First-principles data

According to DFT-r2SCAN, tetragonal Sc4HfAl5 (P4/mmm) has a mean Sc Bader volume of 12.8 Å³, a mean Hf Bader volume of 18.1 Å³ and a mean Al Bader volume of 24.5 Å³.
At the DFT-r2SCAN level, orthorhombic Ca2RuP4 (Pbca) shows a mean Ca Bader volume of 13.7 Å³, a mean Ru Bader volume of 16.3 Å³ and a mean P Bader volume of 22.9 Å³.
At the DFT-r2SCAN level, tetragonal LaNi2Ge3 (I4/mmm) shows a mean La Bader volume of 20.4 Å³, a mean Ni Bader volume of 14.3 Å³ and a mean Ge Bader volume of 18.8 Å³.
At the r²SCAN+rVV10 level, trigonal LiTlPaCl6 (P-31c) shows a mean Li Bader volume of 3.7 Å³, a mean Tl Bader volume of 32.5 Å³, a mean Pa Bader volume of 19.7 Å³ and a mean Cl Bader volume of 34.3 Å³.
According to DFT-r2SCAN, orthorhombic Sr3Al2SnSi (Imm2) has a mean Sr Bader volume of 22.2 Å³, a mean Al Bader volume of 23.0 Å³, a mean Sn Bader volume of 50.8 Å³ and a mean Si Bader volume of 46.4 Å³.
At the r²SCAN+rVV10 level, CsSrCuI4 (P21/m) shows a mean Cs Bader volume of 40.6 Å³, a mean Sr Bader volume of 20.9 Å³, a mean Cu Bader volume of 15.9 Å³ and a mean I Bader volume of 49.6 Å³.
At the DFT-r2SCAN level, orthorhombic Rh6GaAl5 (Cmmm) shows a mean Rh Bader volume of 20.5 Å³, a mean Ga Bader volume of 10.8 Å³ and a mean Al Bader volume of 5.0 Å³.
According to r²SCAN+U, rhombohedral CoRh2TiO6 (R3) has a mean Co Bader volume of 8.9 Å³, a mean Rh Bader volume of 11.8 Å³, a mean Ti Bader volume of 7.0 Å³ and a mean O Bader volume of 10.8 Å³.